the orthorhombic SiI2 (201) surface (space group Pnma) was studied in r²SCAN+rVV10, where its surface energy γ equals 0.13 J/m2.